DFT results

According to PBEsol, tetragonal CaScTaAu2 [I-4m2, No. 119] has an incompressibility of 91 GPa.
At the PET-OMat-S+D3(BJ) (machine-learned potential) level, hexagonal RbLiTe [P-6m2, No. 187] shows a GH of 12.76 GPa, a Hill-averaged Young's modulus of 31.35 GPa, a C11 of 43.62 GPa, a C12 of 14.67 GPa, a C13 of 7.74 GPa and a C33 of 30.34 GPa.
At the HSE06 level, Pd2B [I4/mcm] shows a formation energy of -0.2 eV atom⁻¹.
At the B1WC level, hexagonal SrLiBi [P6_3/mmc, No. 194] shows a computed smallest direct gap of 1.392 eV.
At the vdW-DF3-opt2 level, Cu2Al [Fm-3m] shows a V/N of 15 A^3/atom.
At the PET-OMat-S (machine-learned potential) level, rhombohedral BaIr2Ni [R3m, No. 160] shows a C44 of 10.77 GPa and a Poisson's ratio from the Hill-averaged bulk and shear moduli of 0.321.
At the r²SCAN+D3(BJ) level, RbHS [Cmcm] (remark: without LO-TO splitting) shows a highest-frequency Γ mode without LO–TO splitting of 2636 cm⁻¹.
According to PBEsol, orthorhombic SrLaAgSSe2 [Cmcm, No. 63] has a static dielectric constant ε0 of 16.